Calculated properties

[ensemble Monte Carlo (on r2SCAN's valleys corrected by HSE06, with an input set by hand)] wurtzite-stannite CdCu2SiS4, bands: hse06, direction: fastest, kelvin: 300, field: 100, length: 50, alpha: 1.29 (remark: with an input chosen by hand): average electron velocity over the first 50 nm at 100 kV/cm = 2.01 10⁷ cm/s, electron mobility parallel to the electric field (Monte Carlo) = 500 cm²/(V s)
[ensemble Monte Carlo (on r2SCAN's valleys corrected by HSE06)] orthorhombic Cd2MgSe2S (Cmc21, No. 36): average electron velocity over the first 50 nm at 100 kV/cm = 2.33 10⁷ cm/s, electron drift velocity v_d at E = 100 kV/cm = 1.33 10⁷ cm/s
[ensemble Monte Carlo (on r2SCAN's valleys corrected by HSE06)] orthorhombic ordered Mg0.5Zn0.5S (Pna21, No. 33), bands: hse06, direction: fastest, kelvin: 300, field: 100, length: 50: average electron velocity over the first 50 nm at 100 kV/cm = 1.61 10⁷ cm/s, electron mobility parallel to the electric field (Monte Carlo) = 360 cm²/(V s)
[ensemble Monte Carlo (on r2SCAN's valleys corrected by HSE06, with an input set by hand)] orthorhombic ZnSrBaP2 (Cmc21, No. 36), bands: hse06, direction: fastest, kelvin: 300, field: 100, length: 50, height: 0.38 (remark: with an input chosen by hand): average electron velocity over the first 50 nm at 100 kV/cm = 1.92 10⁷ cm/s, electron mobility parallel to the electric field (Monte Carlo) = 320 cm²/(V s)
[ensemble Monte Carlo (on r2SCAN's valleys corrected by HSE06)] tetragonal CdCaSe2 (P-4m2, No. 115): average electron velocity over the first 50 nm at 100 kV/cm = 1.79 10⁷ cm/s, electron drift velocity v_d at E = 100 kV/cm = 1.19 10⁷ cm/s
[ensemble Monte Carlo (on r2SCAN's valleys corrected by HSE06)] chalcopyrite GaCuTe2, bands: hse06, direction: fastest, kelvin: 300, field: 100, length: 50: average electron velocity over the first 50 nm at 100 kV/cm = 1.29 10⁷ cm/s, electron mobility parallel to the electric field (Monte Carlo) = 4100 cm²/(V s)
[ensemble Monte Carlo (on r2SCAN's valleys corrected by HSE06, with an input set by hand)] tetragonal ZnMgGe2As4 (I-4, No. 82), bands: hse06, direction: fastest, kelvin: 300, field: 100, length: 50, height: 0.42 (remark: with an input chosen by hand): average electron velocity over the first 50 nm at 100 kV/cm = 4.81 10⁷ cm/s, electron mobility parallel to the electric field (Monte Carlo) = 6900 cm²/(V s)
[ensemble Monte Carlo (on r2SCAN's valleys corrected by HSE06)] tetragonal Ga2CuLiS4 (I-4, No. 82): average electron velocity over the first 50 nm at 100 kV/cm = 1.72 10⁷ cm/s, electron drift velocity v_d at E = 100 kV/cm = 1.45 10⁷ cm/s
[ensemble Monte Carlo (on r2SCAN's valleys corrected by HSE06)] chalcopyrite ZnGeAs2 (I-42d, No. 122): average electron velocity over the first 50 nm at 100 kV/cm = 3.79 10⁷ cm/s, electron drift velocity v_d at E = 100 kV/cm = 0.57 10⁷ cm/s
[ensemble Monte Carlo (on r2SCAN's valleys corrected by HSE06)] monoclinic Ag2GeSeS2 (Cc, No. 9), bands: hse06, direction: fastest, kelvin: 300, field: 100, length: 50: average electron velocity over the first 50 nm at 100 kV/cm = 2.76 10⁷ cm/s, electron mobility parallel to the electric field (Monte Carlo) = 930 cm²/(V s)
[ensemble Monte Carlo (on r2SCAN's valleys corrected by HSE06)] kesterite Ag2ZnGeS4 (I-4): average electron velocity over the first 50 nm at 100 kV/cm = 2.35 10⁷ cm/s, electron drift velocity v_d at E = 100 kV/cm = 1.22 10⁷ cm/s
[ensemble Monte Carlo (on r2SCAN's valleys corrected by HSE06)] Cu2CdGeSeS3 (Cm): average electron velocity over the first 50 nm at 100 kV/cm = 3.10 10⁷ cm/s, electron drift velocity v_d at E = 100 kV/cm = 0.81 10⁷ cm/s
[ensemble Monte Carlo (on r2SCAN's valleys corrected by HSE06)] Cu2MgSiSe2S2 (C2): average electron velocity over the first 50 nm at 100 kV/cm = 2.08 10⁷ cm/s, electron drift velocity v_d at E = 100 kV/cm = 1.01 10⁷ cm/s
[ensemble Monte Carlo (on r2SCAN's valleys corrected by HSE06)] kesterite SnMgCu2Se4: average electron velocity over the first 50 nm at 100 kV/cm = 2.70 10⁷ cm/s, electron drift velocity v_d at E = 100 kV/cm = 0.60 10⁷ cm/s
[ensemble Monte Carlo (on r2SCAN's valleys corrected by HSE06)] cubic BeZn3Se4 (P-43m, No. 215): average electron velocity over the first 50 nm at 100 kV/cm = 2.83 10⁷ cm/s, electron drift velocity v_d at E = 100 kV/cm = 1.06 10⁷ cm/s
[ensemble Monte Carlo (on r2SCAN's valleys corrected by HSE06, with an input set by hand)] YInSe3 (R3m), bands: hse06, direction: fastest, kelvin: 300, field: 100, length: 50, height: 0.3 (remark: with an input chosen by hand): average electron velocity over the first 50 nm at 100 kV/cm = 1.27 10⁷ cm/s, electron mobility parallel to the electric field (Monte Carlo) = 340 cm²/(V s)